Q: What does PBE0-D3(BJ)/SMD//B3LYP-D4 give for the cleavage of the Hf–O bond by aqueous H2PO4⁻ in the Hf(OH)3-OHf(OH)3 cluster model of HfO2 (with 3 extra explicit water molecules and 1 M etchant, route where the new group first attaches to the metal) (remark: this method missed its lab check; includes the metal's uptake of water; the metal may hold too few waters; forms with a further bridge, which can be much lower, were left out)?
A: The Gibbs free energy of the reactant complex relative to the separated reactants at 25 °C is -77.8 kJ mol⁻¹, the ΔG_TS1 relative to the sum of the isolated reactants (Hf–O bond making, T = 25 °C) is -69.3 kJ mol⁻¹, the Gibbs free energy change from the separated reactants to the bond-intact intermediate bearing a new non-water ligand on the metal center at 25 °C is -117.7 kJ mol⁻¹, the Gibbs free energy ΔG at 25 °C of the second transition state, in which the Hf–O bond breaks and H is transferred, referenced to infinitely separated reactants is -79.9 kJ mol⁻¹ and the ΔG(separated reactants → product complex) at 25 °C is -89.0 kJ mol⁻¹.

Task: estimate the ωB97M-V/SMD//B3LYP-D4 result for the aqueous cleavage of the Si-O bond of SiH3-OH by OH⁻ (3 further explicit waters, etchant at 1 mol/L, associative path) (remark: this method missed its lab check).
Answer: Gibbs free energy of the reactant complex relative to the separated reactants at 25 °C -11.3 kJ mol⁻¹, ΔG_TS1 relative to the sum of the isolated reactants (Si–O bond making, T = 25 °C) 39.1 kJ mol⁻¹, free energy of the adduct intermediate relative to the isolated reactants at 25 °C 10.4 kJ mol⁻¹, G_rel(TS2) at 25 °C (Si–O bond rupture, isolated reactants = 0) 38.9 kJ mol⁻¹ and ΔG(separated reactants → product complex) at 25 °C -14.5 kJ mol⁻¹

Task: estimate the r2SCAN-D4/SMD//B3LYP-D4 result for the cleavage of the Si–O bond by aqueous OH⁻ in the Si(OSiH3)F2-OSiH3 cluster model of SiO2 (with 1 more explicit water and 1 M etchant, adduct-forming associative path) (remark: this method missed its lab check; with so few waters the separated reactants lie too high, so the etchant seems too reactive).
Answer: Gibbs free energy of the reactant complex relative to the separated reactants at 25 °C 18.7 kJ mol⁻¹, free energy of the adduct intermediate relative to the isolated reactants at 25 °C -82.7 kJ mol⁻¹, Gibbs free energy ΔG at 25 °C of the second transition state, in which the Si–O bond breaks and H is transferred, referenced to infinitely separated reactants -23.4 kJ mol⁻¹ and ΔG(separated reactants → product complex) at 25 °C -74.7 kJ mol⁻¹

Q: What does LC-ωPBE-D3(BJ)/SMD//B3LYP-D4 give for the reaction in which HOCl in water oxidizes the silicon–germanium bond of the SiGe model cluster SiH2(GeH3)-GeH3 (concerted oxidation with 3 additional explicit waters, etchant concentration 1 mol L⁻¹) (remark: this method missed its lab check)?
A: The Gibbs free energy of the reactant complex relative to the separated reactants at 25 °C is 24.5 kJ mol⁻¹, the Gibbs energy of the transition state relative to the separated reactants (Si-O forms, Ge-O forms, Si-Ge breaks, O-Cl breaks and H transfer, 25 °C) is 122.9 kJ/mol and the ΔG(separated reactants → product complex) at 25 °C is -343.7 kJ mol⁻¹.

Q: What does ωB97M-V/SMD//B3LYP-D4 give for the aqueous cleavage of the Ti-O bond of TiF3-OTi(OH)3 (a cluster model of TiO2) by OH⁻ (3 further explicit waters, etchant at 1 mol/L, hydrolysis) (remark: this method missed its lab check; includes the metal's uptake of water; the metal may hold too few waters; forms with a further bridge, which can be much lower, were left out)?
A: The Gibbs free energy of the reactant complex relative to the separated reactants at 25 °C is -92.6 kJ mol⁻¹ and the ΔG(separated reactants → product complex) at 25 °C is -74.2 kJ mol⁻¹.

Task: estimate the ωB97M-V/SMD//B3LYP-D4 result for the aqueous cleavage of the Ge-H bond of GeH2(SiH3)-H (a cluster model of SiGe) by water (helped by NH3) (3 further explicit waters, etchant at 1 mol/L, direct path with no adduct) (remark: this method missed its lab check).
Answer: Gibbs free energy of the reactant complex relative to the separated reactants at 25 °C 30.5 kJ mol⁻¹, ΔG‡ vs. separated reactants (Ge–O formation, Ge–H cleavage, 2 H transfers, 25 °C) 146.8 kJ mol⁻¹ and ΔG(separated reactants → product complex) at 25 °C 28.5 kJ mol⁻¹

Q: What does ωB97M-V/C-PCM//B3LYP-D4 give for the Si-Si bond oxidation of Si(OH)3-Si(OH)3 (silicon cluster model) by H2O2 in aqueous solution (stepwise oxidative pathway, 1 M etchant, 3 added explicit waters) (remark: this method missed its lab check)?
A: The Gibbs free energy of the reactant complex relative to the separated reactants at 25 °C is 8.0 kJ mol⁻¹, the free energy of the adduct intermediate relative to the isolated reactants at 25 °C is 80.1 kJ mol⁻¹, the ΔG‡ of TS2 measured from the separated reactants at 25 °C (Si–O formation with Si–Si and O–O scission and 2 H transfers) is 88.3 kJ mol⁻¹ and the ΔG(separated reactants → product complex) at 25 °C is -592.6 kJ mol⁻¹.

Q: What does ωB97M-V/SMD//B3LYP-D4 give for cleavage of the Si–C bond in Si(OH)3-CH3, a molecular model of low-k organosilicate glass, by aqueous HF (with 1 more explicit water and 1 M etchant, adduct-forming associative path) (remark: this method missed its lab check)?
A: The Gibbs free energy of the reactant complex relative to the separated reactants at 25 °C is 19.7 kJ mol⁻¹, the ΔG_TS1 relative to the sum of the isolated reactants (Si–F bond making, T = 25 °C) is 162.4 kJ mol⁻¹, the free energy of the adduct intermediate relative to the isolated reactants at 25 °C is 141.5 kJ mol⁻¹, the free energy of the second transition state (Si–C bond breaking and hydrogen transfer) relative to the isolated reactants at 25 °C is 163.1 kJ mol⁻¹ and the ΔG(separated reactants → product complex) at 25 °C is -92.2 kJ mol⁻¹.

Task: estimate the PBE0-D3(BJ)/SMD//B3LYP-D4 result for the oxidative attack of peracetic acid on the Ge–Si bond of Ge(SiH3)(OH)F–SiH3 (a cluster mimicking SiGe) in aqueous medium (stepwise oxidative pathway, 1 M etchant, 3 added explicit waters) (remark: this method missed its lab check).
Answer: Gibbs free energy of the reactant complex relative to the separated reactants at 25 °C 13.9 kJ mol⁻¹, ΔG_TS1 vs. isolated reactants (Si–O bond making plus 3 H transfers, T = 25 °C) 60.6 kJ mol⁻¹, relative Gibbs energy of the intermediate (bond unbroken, 25 °C, separated reactants = 0) 47.6 kJ mol⁻¹, Gibbs energy of the second transition state relative to the separated reactants (Ge-O forms, Ge-Si breaks, O-O breaks and 2 H transfers, 25 °C) 64.9 kJ/mol and ΔG(separated reactants → product complex) at 25 °C -426.1 kJ mol⁻¹

Q: What does ωB97M-V/SMD//B3LYP-D4 give for the cleavage of the In–O bond by aqueous OH⁻ in the In(OH)2(H2O)-OIn(OH)2(H2O) cluster model of In2O3 (hydrolysis in 1 M etchant with 3 extra explicit solvent waters) (remark: this method missed its lab check; includes the metal's uptake of water; the metal may hold too few waters; forms with a further bridge, which can be much lower, were left out)?
A: The Gibbs free energy of the reactant complex relative to the separated reactants at 25 °C is -68.8 kJ mol⁻¹ and the ΔG(separated reactants → product complex) at 25 °C is -44.2 kJ mol⁻¹.

Task: estimate the ωB97M-V/C-PCM//B3LYP-D4 result for neutral aqueous hydrolysis of Ge(OH)3–OGe(OH)3 (a cluster mimicking GeO2) at the Ge–O bond (associative mechanism, in pure water, 2 extra water molecules treated explicitly) (remark: this method missed its lab check).
Answer: Gibbs free energy of the reactant complex relative to the separated reactants at 25 °C 9.1 kJ mol⁻¹, ΔG_TS1 relative to the sum of the isolated reactants (Ge–O bond making, T = 25 °C) 26.6 kJ mol⁻¹, Gibbs free energy of the first intermediate (adduct) relative to the separated reactants at 25 °C 19.9 kJ mol⁻¹, ΔG(IM2) relative to isolated reactants (adduct, T = 25 °C) 67.0 kJ mol⁻¹ and ΔG(separated reactants → product complex) at 25 °C 13.0 kJ mol⁻¹

Task: estimate the PBE0-D3(BJ)/SMD//B3LYP-D4 result for the Si(OH)2-NH Si-N bond of the silicon nitride model ring Si(OH)2NH(SiH2NH) broken by HF with H3O⁺ in water (reactants plus 3 explicit H2O, preformed etchant complex conc. 1 M, associative mechanism) (remark: this method missed its lab check).
Answer: Gibbs free energy of the reactant complex relative to the separated reactants at 25 °C -15.0 kJ mol⁻¹

Q: What does DLPNO-CCSD(T)/CBS//B3LYP-D4 plus ωB97M-V/SMD solvation give for Zr–N bond breaking by OH⁻(aq) in the ZrF3-NH2 cluster model of an oxidized Zr nitride surface (hydrolysis in 1 M etchant with 3 extra explicit solvent waters) (remark: this method missed its lab check; includes the metal's uptake of water; the metal may hold too few waters)?
A: The Gibbs free energy of the reactant complex relative to the separated reactants at 25 °C is -195.2 kJ mol⁻¹, the transition-state Gibbs energy with respect to the separated reactants (Zr–N scission, 25 °C) is -144.0 kJ mol⁻¹ and the ΔG(separated reactants → product complex) at 25 °C is -180.1 kJ mol⁻¹.

Task: estimate the ωB97M-V/C-PCM//B3LYP-D4 result for the cleavage of the Si–Ge bond by aqueous HF2⁻ in the Si(GeH3)(OH)F-GeH3 cluster model of SiGe (plus 3 explicit H2O, etchant conc. 1 M, proceeding associatively) (remark: this method missed its lab check).
Answer: Gibbs free energy of the reactant complex relative to the separated reactants at 25 °C 21.7 kJ mol⁻¹, ΔG_TS1 relative to the sum of the isolated reactants (Si–F bond making, T = 25 °C) 27.1 kJ mol⁻¹, Gibbs free energy of the first intermediate (adduct) relative to the separated reactants at 25 °C 5.2 kJ mol⁻¹, ΔG of the second intermediate vs. separated reactants (bond broken, new group bound to the center, 25 °C) 20.9 kJ mol⁻¹, TS3 free energy referenced to the free reactants (H transfer, 25 °C) 24.7 kJ mol⁻¹ and ΔG(separated reactants → product complex) at 25 °C -110.8 kJ mol⁻¹

Task: estimate the ωB97M-V/SMD//B3LYP-D4 result for Ge–O bond cleavage in Ge(OH)-OGeOH (a cluster model of GeO) by H2O2 in aqueous solution with the reagent's O–O bond left intact (plus 3 explicit H2O, etchant conc. 1 M, proceeding associatively) (remark: this method missed its lab check).
Answer: Gibbs free energy of the reactant complex relative to the separated reactants at 25 °C 29.3 kJ mol⁻¹, Gibbs free energy of the first intermediate (adduct) relative to the separated reactants at 25 °C -1.4 kJ mol⁻¹, relative Gibbs energy of TS2 (3 H transfers, 25 °C, separated reactants = 0) 34.3 kJ mol⁻¹, ΔG(IM2) relative to isolated reactants (adduct, T = 25 °C) 9.4 kJ mol⁻¹ and ΔG(separated reactants → product complex) at 25 °C 2.8 kJ mol⁻¹

Task: estimate the ωB97M-V/SMD//B3LYP-D4 result for F⁻-induced cleavage of the Ge–O bond in a Ge(OH)F2-OSiH3 cluster representing the oxide of SiGe in water (plus 3 explicit H2O, etchant conc. 1 M, proceeding associatively) (remark: this method missed its lab check).
Answer: Gibbs free energy of the reactant complex relative to the separated reactants at 25 °C 17.9 kJ mol⁻¹, ΔG_TS1 relative to the sum of the isolated reactants (Ge–O bond making, T = 25 °C) 18.3 kJ mol⁻¹, Gibbs free energy of the first intermediate (adduct) relative to the separated reactants at 25 °C -11.7 kJ mol⁻¹, ΔG(IM2) relative to isolated reactants (adduct, T = 25 °C) -28.9 kJ mol⁻¹, ΔG(TS3) vs. separated reactants (Ge–F formation, H transfer, 25 °C) 2.6 kJ mol⁻¹ and Gibbs energy ΔG at 25 °C of the third intermediate (an adduct) referenced to infinitely separated reactants -3.4 kJ mol⁻¹

Q: What does PBE0-D3(BJ)/SMD//B3LYP-D4 give for the aqueous oxidation of the Si-H bond of Si(OSiH3)(SiH3)2-H (a cluster model of silicon's native oxide) by H2O2 with HCl (multi-step oxidation pathway, 3 extra explicit waters, 1 mol L⁻¹ pre-associated etchant) (remark: this method missed its lab check)?
A: The Gibbs free energy of the reactant complex relative to the separated reactants at 25 °C is 31.4 kJ mol⁻¹, the free energy of the adduct intermediate relative to the isolated reactants at 25 °C is 105.5 kJ mol⁻¹, the free energy of the second transition state (H–O bond forming, Si–H and O–O bonds breaking, hydrogen transfer) with respect to the isolated reactants at 25 °C is 102.6 kJ mol⁻¹ and the ΔG(separated reactants → product complex) at 25 °C is -422.3 kJ mol⁻¹.

Q: What does ωB97M-V/SMD//B3LYP-D4 give for aqueous Si-C hydrolysis of low-k OSG (cluster model Si(OH)3-CH3) (1 M etchant, no further explicit water, direct path not via an adduct) (remark: this method missed its lab check)?
A: The Gibbs free energy of the reactant complex relative to the separated reactants at 25 °C is 9.1 kJ mol⁻¹, the ΔG(TS) relative to separated reactants (Si–O formation, Si–C scission, H transfer, 25 °C) is 210.5 kJ mol⁻¹ and the ΔG(separated reactants → product complex) at 25 °C is -76.8 kJ mol⁻¹.

Task: estimate the r2SCAN-D4/SMD//B3LYP-D4 result for HF-induced cleavage of the Si-C bond of Si(OH)3-C6H5 in water (cluster model of an as-deposited or plasma-treated low-k film) (3 additional explicit water molecules, 1 M etchant, direct pathway without adduct formation) (remark: this method missed its lab check).
Answer: Gibbs free energy of the reactant complex relative to the separated reactants at 25 °C 5.5 kJ mol⁻¹, ΔG‡ of the first step (H transfer) measured from the separated reactants at 25 °C 101.7 kJ mol⁻¹, relative Gibbs energy of the intermediate (bond unbroken, 25 °C, separated reactants = 0) 84.6 kJ mol⁻¹, Gibbs energy of the second transition state relative to the separated reactants (Si-F forms and Si-C breaks, 25 °C) 109.0 kJ/mol and ΔG(separated reactants → product complex) at 25 °C -103.2 kJ mol⁻¹

Task: estimate the ωB97M-V/C-PCM//B3LYP-D4 result for the aqueous oxidation of the Ge-H bond of Ge(SiH3)3-H (a cluster model of SiGe) by H2O2 with F⁻ (3 further explicit waters, etchant at 1 mol/L, its parts already together, one-step oxidation) (remark: this method missed its lab check).
Answer: Gibbs free energy of the reactant complex relative to the separated reactants at 25 °C 30.6 kJ mol⁻¹ and ΔG(separated reactants → product complex) at 25 °C -312.5 kJ mol⁻¹

Q: What does ωB97M-V/SMD//B3LYP-D4 give for the breaking of the Ga-N bond in a cluster model of GaN, GaF2(H2O)-NHGa(OH)2(H2O), on reaction with H3PO4 in the aqueous phase (with 3 extra explicit water molecules and 1 M etchant, route where the new group first attaches to the metal) (remark: this method missed its lab check; includes the metal's uptake of water; the metal may hold too few waters; forms with a further bridge, which can be much lower, were left out)?
A: The Gibbs free energy of the reactant complex relative to the separated reactants at 25 °C is -30.5 kJ mol⁻¹, the ΔG_TS1 relative to the sum of the isolated reactants (Ga–O bond making, T = 25 °C) is -8.3 kJ mol⁻¹, the Gibbs free energy change from the separated reactants to the bond-intact intermediate bearing a new non-water ligand on the metal center at 25 °C is -50.1 kJ mol⁻¹, the Gibbs energy change from the separated reactants to transition state 2 (Ga–N bond scission accompanied by 2 hydrogen transfers) at 25 °C is 20.3 kJ mol⁻¹ and the ΔG(separated reactants → product complex) at 25 °C is -75.1 kJ mol⁻¹.

Task: estimate the r2SCAN-D4/SMD//B3LYP-D4 result for the aqueous cleavage of the Si-Si bond of SiH2-SiH2 in the ring SiH2(SiH2)5 (a cluster model of amorphous silicon) by HF (plus 3 explicit H2O, etchant conc. 1 M, proceeding associatively) (remark: this method missed its lab check).
Answer: Gibbs free energy of the reactant complex relative to the separated reactants at 25 °C 27.5 kJ mol⁻¹, free energy of the adduct intermediate relative to the isolated reactants at 25 °C 77.2 kJ mol⁻¹, free energy of the second transition state (Si–Si bond breaking with hydrogen transfer) with respect to the isolated reactants at 25 °C 100.5 kJ mol⁻¹ and ΔG(separated reactants → product complex) at 25 °C -26.4 kJ mol⁻¹

Q: What does ωB97M-V/SMD//B3LYP-D4 give for the aqueous cleavage of the B-O bond of B(OH)2-OSi(OH)3 (a cluster model of borosilicate glass) by HF2⁻ (1 further explicit water, etchant at 1 mol/L, associative path) (remark: this method missed its lab check; with so few waters the separated reactants lie too high, so the etchant seems too reactive)?
A: The Gibbs free energy of the reactant complex relative to the separated reactants at 25 °C is 1.9 kJ mol⁻¹, the ΔG_TS1 referenced to the separate reactants (B–F bond making and H transfer, T = 25 °C) is 32.0 kJ mol⁻¹, the free energy of the adduct intermediate relative to the isolated reactants at 25 °C is -1.5 kJ mol⁻¹, the Gibbs free energy ΔG at 25 °C of the second transition state, in which the B–O bond breaks and H is transferred, referenced to infinitely separated reactants is 45.0 kJ mol⁻¹ and the ΔG(separated reactants → product complex) at 25 °C is -21.8 kJ mol⁻¹.

Q: What does LC-ωPBE-D3(BJ)/SMD//B3LYP-D4 give for breaking of the Si-Si bond in Si(OH)3-SiH2PH2 by HF2⁻ in water (P-doped silicon modelled as a cluster) (plus 3 explicit H2O, etchant conc. 1 M, proceeding associatively) (remark: this method missed its lab check)?
A: The Gibbs free energy of the reactant complex relative to the separated reactants at 25 °C is 14.2 kJ mol⁻¹, the ΔG_TS1 referenced to the separate reactants (Si–F bond making and H transfer, T = 25 °C) is 52.1 kJ mol⁻¹, the Gibbs free energy of the first intermediate (adduct) relative to the separated reactants at 25 °C is 43.0 kJ mol⁻¹, the ΔG(separated reactants → TS2) for Si–Si bond cleavage at 25 °C is 77.4 kJ mol⁻¹, the ΔG of the second intermediate vs. separated reactants (bond broken, new group bound to the center, 25 °C) is 51.3 kJ mol⁻¹ and the ΔG(separated reactants → product complex) at 25 °C is -94.4 kJ mol⁻¹.

Task: estimate the ωB97M-V/C-PCM//B3LYP-D4 result for solution-phase oxidation of the Ge-Ge linkage of GeH(OH)2-GeH3 (a molecular cluster representing germanium) by H2O2 together with HF in water (multi-step oxidation pathway, 3 extra explicit waters, 1 mol L⁻¹ pre-associated etchant) (remark: this method missed its lab check).
Answer: Gibbs free energy of the reactant complex relative to the separated reactants at 25 °C 18.8 kJ mol⁻¹, ΔG_TS1 referenced to the separate reactants (Ge–O bond making and H transfer, T = 25 °C) 116.2 kJ mol⁻¹, Gibbs free energy of the first intermediate (adduct) relative to the separated reactants at 25 °C 49.1 kJ mol⁻¹, G_rel(TS2) at 25 °C (Ge–F bond making, isolated reactants = 0) 80.0 kJ mol⁻¹, ΔG(IM2) relative to isolated reactants (adduct, T = 25 °C) 62.3 kJ mol⁻¹ and Gibbs energy of the third transition state relative to the separated reactants (Ge-O forms, Ge-Ge breaks, O-O breaks and 2 H transfers, 25 °C) 101.1 kJ/mol

Task: estimate the ωB97M-V/SMD//B3LYP-D4 result for the aqueous cleavage of the Si-C bond of Si(OH)F2-CH2SiH3 (a cluster model of SiC or SiCO) by water (helped by NH3) (plus 3 explicit H2O, etchant conc. 1 M, proceeding associatively) (remark: this method missed its lab check).
Answer: Gibbs free energy of the reactant complex relative to the separated reactants at 25 °C 0.8 kJ mol⁻¹, ΔG_TS1 referenced to the separate reactants (Si–O bond making and H transfer, T = 25 °C) 39.7 kJ mol⁻¹, free energy of the adduct intermediate relative to the isolated reactants at 25 °C -6.1 kJ mol⁻¹, free energy of the second transition state (Si–C bond breaking and hydrogen transfer) relative to the isolated reactants at 25 °C 130.7 kJ mol⁻¹ and ΔG(separated reactants → product complex) at 25 °C -93.4 kJ mol⁻¹

Task: estimate the ωB97M-V/SMD//B3LYP-D4 result for the wet-etch reaction in which liquid water breaks the Si-Si bond of silicon modeled as a Si(SiH3)(OH)2-SiH3 cluster (associative mechanism, in pure water, 6 extra water molecules treated explicitly) (remark: this method missed its lab check).
Answer: Gibbs free energy of the reactant complex relative to the separated reactants at 25 °C 9.7 kJ mol⁻¹, Gibbs free energy of the first intermediate (adduct) relative to the separated reactants at 25 °C 77.3 kJ mol⁻¹, ΔG(separated reactants → TS2) for Si–Si bond cleavage at 25 °C 83.0 kJ mol⁻¹, ΔG of the second intermediate vs. separated reactants (bond broken, new group bound to the center, 25 °C) 62.0 kJ mol⁻¹, TS3 free energy referenced to the free reactants (H transfer, 25 °C) 62.6 kJ mol⁻¹ and ΔG(separated reactants → product complex) at 25 °C -101.1 kJ mol⁻¹

Q: What does r2SCAN-D4/SMD//B3LYP-D4 give for aqueous Ge–Si hydrolysis (cluster: GeH(SiH3)2-SiH3, model for: SiGe, reagent: H2O, assisting species: H3PO4) (3 additional explicit water molecules, 1 M etchant, direct pathway without adduct formation) (remark: this method missed its lab check)?
A: The Gibbs free energy of the reactant complex relative to the separated reactants at 25 °C is 36.0 kJ mol⁻¹ and the ΔG(separated reactants → product complex) at 25 °C is 43.9 kJ mol⁻¹.

Task: estimate the ωB97M-V/SMD//B3LYP-D4 result for the aqueous cleavage of the Si-O bond of Si(OH)3-OH by HF (4 further explicit waters, etchant at 1 mol/L, associative path) (remark: this method missed its lab check).
Answer: Gibbs free energy of the reactant complex relative to the separated reactants at 25 °C 17.7 kJ mol⁻¹, ΔG_TS1 relative to the sum of the isolated reactants (Si–F bond making, T = 25 °C) 60.4 kJ mol⁻¹, Gibbs free energy of the first intermediate (adduct) relative to the separated reactants at 25 °C 34.9 kJ mol⁻¹, ΔG(IM2) relative to isolated reactants (adduct, T = 25 °C) 17.5 kJ mol⁻¹, G_rel of the 3rd TS (Si-O bond-breaking step, T = 25 °C, zero at isolated reactants) 22.4 kJ mol⁻¹ and ΔG(separated reactants → product complex) at 25 °C -3.4 kJ mol⁻¹

Q: What does LC-ωPBE-D3(BJ)/SMD//B3LYP-D4 give for the aqueous cleavage of the Ge-Ge bond of GeH-Ge at a corner of a ten-atom cage cut from germanium and capped with H, as on a (111) face (a cluster model of germanium) by HF (3 further explicit waters, etchant at 1 mol/L, dissociative path) (remark: this method missed its lab check)?
A: The Gibbs free energy of the reactant complex relative to the separated reactants at 25 °C is 22.9 kJ mol⁻¹, the Gibbs energy of the first transition state relative to the separated reactants (Ge-Ge breaks and H transfer, 25 °C) is 178.1 kJ/mol, the intermediate-state free energy ΔG measured from the separate reactants at 25 °C (bond ruptured, nothing bound in its place) is 157.0 kJ mol⁻¹, the G_rel(TS2) at 25 °C (Ge–F bond making, isolated reactants = 0) is 178.7 kJ mol⁻¹ and the ΔG(separated reactants → product complex) at 25 °C is 48.6 kJ mol⁻¹.

Task: estimate the ωB97M-V/C-PCM//B3LYP-D4 result for the cleavage of the Sn–O bond in the tin-oxo resist model cluster Sn(CH3)(OH)2-OSn(OH)2CH3 by aqueous HCl (3 extra explicit H2O, [preassociated etchant] = 1 M, via initial coordination of the entering group to the metal) (remark: this method missed its lab check; includes the metal's uptake of water; the metal may hold too few waters; forms with a further bridge, which can be much lower, were left out).
Answer: Gibbs free energy of the reactant complex relative to the separated reactants at 25 °C -67.3 kJ mol⁻¹ and ΔG_TS1 relative to the sum of the isolated reactants (Sn–Cl bond making, T = 25 °C) -51.6 kJ mol⁻¹

Task: estimate the PBE0-D3(BJ)/SMD//B3LYP-D4 result for Si-Br scission by OH⁻ (aq., Si(SiH3)3-Br cluster for post-halogen-etch Si) (+1 explicit H2O, [etchant] = 1 M, direct attack, no adduct formed) (remark: this method missed its lab check; with so few waters the separated reactants lie too high, so the etchant seems too reactive).
Answer: Gibbs free energy of the reactant complex relative to the separated reactants at 25 °C 33.8 kJ mol⁻¹ and ΔG(separated reactants → product complex) at 25 °C -111.2 kJ mol⁻¹